Computed values

N_O with added H near the a-HfO₂/a-InGaZn₄O₇ interface, 6.7 Å into the amorphous InGaZn4O7 from interface 1 / hybrid DFT (HSE06) (remark: one site in one model; not checked against measurements) / binding energy (positive if bound) relative to interstitial H 5.8 Å into the amorphous InGaZn4O7 (Fermi level at the CBM of amorphous InGaZn4O7): 1.10 eV